DFT results

At the r2SCAN level, a Ge vacancy near the interface of GeO2 on Ge(001) (0.9 Å into the Ge from interface 1, at a site bonded to 2 Ge + 2 O, Fermi level at the VBM of Ge, against Ge) (remark: one site in one model; includes a wider rearrangement of the stack; not converged with the cell's size; not checked against measurements) shows an E^f (q = -2) of 2.06 eV and an E^f (q = -3) of 2.69 eV.

According to r²SCAN+rVV10, a top Ca atom (originally bonded to 7 F) carrying 1 CO on CaF2 surface with (111) orientation (surface area of 1.52 nm² per cell) has an atoms-in-molecules (AIM) Bader charge of Ca of 1.69 e, a total Bader charge of the ligands of 0.01 e, an outward displacement of the Ca atom of 0.04 Å, a shortest Ca-surface bond distance, d_min of 2.35 Å and a no. of Ca-surface bonds left of 7.

According to HSE06, Ca on Ga's site in β-Ga2O3 (C2/m) (on the 4i site with 6 O neighbours at a mean 2.00 Å, with the pure elements as reservoirs) (remark: not checked against measurements) has an E_f(q = +1, E_F = E_VBM) of 0.14 eV.

At the ωB97M-V/SMD//B3LYP-D4 level, HF2⁻-mediated Sn–O bond breaking with NH4⁺ participation in the SnO2 model compound Sn(OH)3-OSn(OH)3 in water (1 M pre-complexed etchant, +3 explicit H2O, new metal-ligand bond forms first) (remark: this method missed its lab check; includes the metal's uptake of water; the metal may hold too few waters; forms with a further bridge, which can be much lower, were left out) shows an electronic complexation energy (reactant complex minus separated reactants) of -167.6 kJ/mol, a relative electronic energy of TS1 (Sn–F formation and H transfer, separated reactants set to zero) of -169.0 kJ/mol, an electronic energy of TS2 (Sn–F bond formation) relative to separated reactants of -177.3 kJ/mol and an electronic energy of the third transition state (Sn–O bond breaking) with respect to the separated reactants of -186.7 kJ/mol.